{"formula": "C_O-H complex near the a-HfO₂/a-InGaZn₄O₇ interface", "case": "0.2 Å into the a-HfO₂ from interface 1", "xc": "HSE", "remark": "one site in one model; one charge is only metastable; the passivant doesn't stay bonded at the defect; includes a wider rearrangement of the stack; this method missed its lab check", "defect level (+5/+4) above E_V of a-InGaZn₄O₇ [eV]": 3.88}
{"formula": "near-interface Sn_Zn in an a-Al₂O₃/a-InGaZn₄O₇ stack", "case": "at a depth of 2.7 Å in amorphous InGaZn₄O₇ from interface 2, 4-fold coordinated by O", "xc": "HSE", "remark": "one site in one model; the glass itself may hold the carrier; not converged with the cell's size; this method missed its lab check", "defect level (+2/0) above E_V of a-InGaZn₄O₇ [eV]": 2.33, "trap level (+2/0) below E_C of a-InGaZn₄O₇ [eV]": 0.14, "defect level (+2/0) above E_V of a-Al₂O₃ [eV]": 2.51, "trap level (+2/0) below E_C of a-Al₂O₃ [eV]": 2.93}